{"compound": "Cs4NaLiGa2Cl12", "space_group": "R3m", "method": "PBE+D3(BJ)", "remark": "doubtful: it includes the strain energy of another functional's geometry", "energy of mixing from Cs2LiGaCl6 and Cs2NaGaCl6 in the R-3m structure [meV/atom]": 0.383}